DFT results

Formula	Space group	Functional	Mixing energy relative to Sc2Ga2SiO8 and Sc2Al2SiO8 in the C2/m structure [meV atom⁻¹]
Sc2AlGaSiO8	Cm	PBEsol	2.617